Compound, Space group, System, Method, Remark, Result, lab value
2-MnP4, P-1, "(010) surface, 16.1 Å film", DFT-PBEsol, doubtful, average distance from each atom to its closest neighbor 2.193 Å; film thickness t from the outermost nuclear positions 14.37 Å; minimum interatomic distance 2.118 Å, -
Ag7Au2InSn2, #38, -, DFT-PBEsol, -, enthalpy of formation 0.03 eV per atom, -
WMoS4, P-6m2, "Fe substituting for Mo, 1 in 4", PBE+D3(BJ), -, substitution energy E_sub 2.85 eV, -
ordered W0.5Mo0.5Se2, #51, -, r2SCAN+rVV10, doubtful: it includes the strain energy of another functional's geometry, enthalpy of formation -0.67 eV per atom, -
rutile HfO2, P42/mnm, "(001) surface, 4.9 Å film", DFT-PBE, -, IP 4.75 eV, -
sodium orthostannate, #2, "neutral vacant Sn site, 36-atom cell, from the pure elements", DFT-r2SCAN, doubtful: it includes the strain energy of another functional's geometry, E_f 9.88 eV, -
ordered Ga0.75Al0.25As, #156, "(11-20) surface plane, 8.0 Å film", HSE06@PBE, -, electron affinity 3.54 eV, -
CdGe2O6Zn, #146, -, DFT-PBE, -, orientationally averaged effective hole mass (harmonic average) 2.939 m0; VRH shear modulus G 42.94 GPa; Young's modulus (Voigt–Reuss–Hill average) 112.2 GPa; second-order elastic constant C11 275.4 GPa; second-order elastic constant C12 114.6 GPa; second-order elastic constant C13 32.22 GPa, -
Al2AsGaSr, #156, "(11-20) surface plane, 8.5 Å film", DFT (LDA), -, electron affinity 3.48 eV, -
3R-molybdenum disulfide, -, "two-dimensional structure, 4 layers", rVV10, -, cleavage energy Ecl 0.51 J m⁻², -
hexagonal close-packed titanium, -, "substitutional Sc, 1 in 36", PBE+rVV10L, doubtful: it includes the strain energy of another functional's geometry, substitution energy E_sub 0.23 eV, -
alumina, -, "(0001) thin film, about 9 Å thick, with Ga for the outermost Al", RPBE, -, calculated bandgap 3.99 eV, -
willemite-II silicon nitride, -, -, PBE+D3, -, calculated widest DOS gap near the Fermi level EF 4.104 eV; calculated energy gap between occupied and unoccupied states 4.104 eV, Si3N4 (amorphous): band gap 5.0 eV (298 K)
ordered In0.5Ga0.5N, #156, "neutral vacant N site (next to 1 Ga and 3 In), 32-atom cell", DFT-PBE, -, average displacement of first-nearest-neighbor atoms away from the defect site -0.040 Å; displacement d_max of the most displaced host atom 0.180 Å, -
Hf2ZrTiS8, C2/m, "sheet, 2 layers", PBE+D3(BJ), -, IP 6.16 eV, -
zinc-blende boron antimonide, -, "(110) surface plane, 7.4 Å film", DFT-PBEsol, -, E_surf 1.39 J m⁻², -